DFT results

aqueous-phase Si–N bond breaking by HF in silicon nitride modeled by the Si(NH₂)₂(OH)-N(SiH₃)₂ cluster, microsolvated by 3 extra waters, 1 mol/L etchant, associative route | B3LYP-D4/C-PCM (remark: this method missed its lab check; probably overstates the barrier, as another protonated group would leave first; another path, with a much lower barrier, may be taken instead; ωB97M-V's Si-N barriers are far below those from measured etch rates) | Gibbs free energy increase at 25 °C between the two points that define the ωB97M-V barrier 68.7 kJ mol⁻¹
the aqueous oxidation of the Si-Si bond of Si(OH)3-SiH3 (a cluster model of silicon) by peracetic acid with HF, 3 further explicit waters, etchant at 1 mol/L, its parts already together, multistep oxidation | B3LYP-D4/C-PCM (remark: this method missed its lab check) | Gibbs free energy increase at 25 °C between the two points that define the ωB97M-V barrier 66.7 kJ mol⁻¹
wet-etch step in which aqueous F⁻ breaks the Ge-Si bond of the SiGe cluster model GeH₃-SiH₃, explicit solvation by 3 extra waters, 1 molar etchant, direct channel, not via an adduct | B3LYP-D4/C-PCM (remark: this method missed its lab check; ωB97M-V's barriers for Ge and SiGe are far above those from measured etch rates) | Gibbs free energy increase at 25 °C between the two points that define the ωB97M-V barrier 174.0 kJ mol⁻¹
aqueous cleavage of the Si-B bond of Si(OH)3-BH3⁻ (a cluster model of boron-doped silicon) by OH⁻, dissociative route in 1 M etchant with 3 extra explicit solvent waters | B3LYP-D4/C-PCM (remark: this method missed its lab check; continuum solvation is poor at so high a charge) | Gibbs free energy increase at 25 °C between the two points that define the ωB97M-V barrier 133.1 kJ mol⁻¹
the aqueous cleavage of the Ge-S bond of Ge(OH)3-SGeH3 (a cluster model of sulfur-passivated germanium) by HCl, 3 further explicit waters, etchant at 1 mol/L, its parts already together, associative path | B3LYP-D4/C-PCM (remark: this method missed its lab check) | Gibbs free energy increase at 25 °C between the two points that define the ωB97M-V barrier 74.8 kJ mol⁻¹
reaction of H₂O₂ with Ga(OH)F(H₂O)–OGa(OH)₂(H₂O) (model compound for Ga₂O₃) in water that cleaves the Ga–O linkage but not the reagent's O–O bond, microsolvated by 3 extra waters, 1 mol/L etchant, metal binds the entering ligand first | B3LYP-D4/C-PCM (remark: this method missed its lab check; the metal has fewer neighbors than in many solids, so may react far more easily than its film; the metal may hold too few waters; ωB97M-V's barriers on metals are below measured ones; forms with a further bridge, which can be much lower, were left out) | Gibbs free energy increase at 25 °C between the two points that define the ωB97M-V barrier 46.1 kJ mol⁻¹
F⁻-induced scission of the Si-Br bond of the halogen-etched Si model cluster Si(SiH₃)₃-Br in water, microsolvated by 3 extra waters, 1 mol/L etchant, associative route | B3LYP-D4/C-PCM (remark: this method missed its lab check; rough, as its top isn't a saddle) | Gibbs free energy increase at 25 °C between the two points that define the ωB97M-V barrier 54.1 kJ mol⁻¹
aqueous cleavage of the Si-O bond of SiF3-OPO(OH)2 (a cluster model of phosphosilicate glass) by F⁻, microsolvated by 3 extra waters, 1 mol/L etchant, associative route | B3LYP-D4/C-PCM (remark: this method missed its lab check) | Gibbs free energy increase at 25 °C between the two points that define the ωB97M-V barrier 34.8 kJ mol⁻¹
the aqueous cleavage of the Si-Si bond of SiH3-SiH3 (a cluster model of silicon) by water (helped by ethylenediamine), 3 further explicit waters, etchant at 1 mol/L, associative path | B3LYP-D4/C-PCM (remark: this method missed its lab check) | Gibbs free energy increase at 25 °C between the two points that define the ωB97M-V barrier 75.2 kJ mol⁻¹
aqueous cleavage of the Si-N bond of Si(OPO(OH)2)(OH)2-NHSiH3 (a cluster model of nitride in phosphoric acid) by F⁻, microsolvated by 3 extra waters, 1 mol/L etchant, associative route | B3LYP-D4/C-PCM (remark: this method missed its lab check; ωB97M-V's Si-N barriers are far below those from measured etch rates) | Gibbs free energy increase at 25 °C between the two points that define the ωB97M-V barrier 28.5 kJ mol⁻¹
Si-N cleavage in SiH₂(NH₂)-NHSiH₃ (cluster model of H-rich nitride or polysilazane, etchant: OH⁻, solvent: water), microsolvated by 3 extra waters, 1 mol/L etchant, associative route | B3LYP-D4/C-PCM (remark: this method missed its lab check; ωB97M-V's Si-N barriers are far below those from measured etch rates) | Gibbs free energy increase at 25 °C between the two points that define the ωB97M-V barrier 58.0 kJ mol⁻¹
wet-etch step in which H₃PO₄ in water breaks the Si-O bond of the SiO₂ cluster model Si(OSiH₃)₂(OH)-OH, microsolvated by 3 extra waters, 1 mol/L etchant, associative route | B3LYP-D4/C-PCM (remark: this method missed its lab check) | Gibbs free energy increase at 25 °C between the two points that define the ωB97M-V barrier 53.7 kJ mol⁻¹